First-principles data

## Ge2Sn7C3 [Cm, monoclinic]
N12 results
remark: doubtful: it includes the strain energy of another functional's geometry
E_f: 0.55 eV/atom

## HgLi2SiSSe3 [Cm, monoclinic]
HSE06 results
cell volume per atom: 23.0 Å³ per atom

## Co2PbBaO6 [P-6m2, hexagonal], spins ferromagnetic
r2SCAN results
cell length a: 5.561 Å
c lattice constant: 4.693 Å
calculated density: 7.379 g/cm^3
average nearest-neighbour interatomic distance: 2.051 Å

## AgKO2 [Pmmm, orthorhombic], -1% biaxial strain in the (001) plane
PBEsol results
cell volume per atom: 15.3 Å³ per atom

## CoRh2W [Ama2, orthorhombic]
r2SCAN results
remark: doubtful
cell volume per atom: 13.4 Å³ per atom

## Fe2Ca3O5Cl2 [I4/mmm, tetragonal]
SCAN results
electronic density of states near the Fermi level (within about 0.4 eV): 0.193 states/eV per atom
spin polarisation near the Fermi level: -58.11 %
maximum site-projected spin moment: 3.982 μ_B

## Sn4SrBaO6 [Amm2, orthorhombic]
HSE06 results
E_f: -1.85 eV/atom

## IrMg2Ca [Cmcm, orthorhombic]
PET-OMAD-S (machine-learned potential) results
cell volume per atom: 21.6 Å³ per atom